Calculated properties

Zr₆FeAl₂ (No. 189), neutral iron-on-aluminum antisite defect, pure-element reservoirs, 27-atom supercell; HSE06 (remark: doubtful: it includes the strain energy of another functional's geometry); formation energy 2.92 eV
InGaAlSb3 (Amm2); r2SCAN+rVV10; density of states within about 0.4 eV of the Fermi level 0.315 states/eV per atom
ZnIn₆SiN₈ (No. 111); SOGGA; calculated gap between filled and empty levels 0.000 eV
ZnCd2HgTe4 (P-42m); r2SCAN; electron effective mass 0.06 electron masses